DFT results

Q: What does r²SCAN give for Au at the bcc Mo Σ9 (114)[1-10] symmetric tilt GB (substituting on the most compressed Mo site, one solute atom per 0.84 nm²) (remark: this method missed its lab check)?
A: The segregation energy ΔE_seg from a bulk Mo substitutional site (negative if bound) is -1.04 eV.